{"formula": "WCrB", "sg": "Immm", "case": "(100) surface, 7.6 Å film", "xc": "HISS", "theoretical band gap [eV]": 0.00}
{"formula": "AlInZr2", "sg": "No. 123", "xc": "TASK", "theoretical band gap [eV]": 0.00}